First-principles data

NbMoS3Se (P1) by GFN1-xTB (tight binding) -> calculated energy band gap 0.00 eV
Al2Cu2Ca(100) surface (#129), 6.2 Å film by HSE06 hybrid DFT -> calculated energy band gap 0.00 eV